When the gas-phase ion-pair formation e⁻ + Hf(NMe2)(OEt) → Hf(OEt)⁺ + NMe2⁻ + e⁻ is calculated with CCSD(T)//ωB97X-D3(BJ) (remark: not checked against measurements; spin-contaminated), the reaction threshold energy from thermochemistry at 0 K is 9.52 eV.

We ran B2GP-PLYP-D3(BJ)//ωB97X-D3(BJ) on the gas-phase dissociative electron attachment e⁻ + AsH(OiPr)2 → As(OiPr)2 + H⁻ (remark: not checked against measurements) and found that its reaction threshold energy from thermochemistry at 0 K is 2.31 eV.

We ran B2GP-PLYP-D3(BJ)//ωB97X-D3(BJ) on the gas-phase dissociative electron attachment e⁻ + Sc(NMe2)3 → Sc(NMe2)2 + NMe2⁻ (remark: not checked against measurements) and found that its reaction threshold energy from thermochemistry at 0 K is 3.32 eV.

We ran ωB97M-V//ωB97X-D3(BJ) on the gas-phase ion-pair formation e⁻ + Pt(vtms)(CO)2 → Pt(CO)2⁻ + SiMe3(vinyl)⁺ + e⁻ (vtms: vinyltrimethylsilane) (remark: not checked against measurements) and found that its reaction threshold energy from thermochemistry at 0 K is 9.56 eV.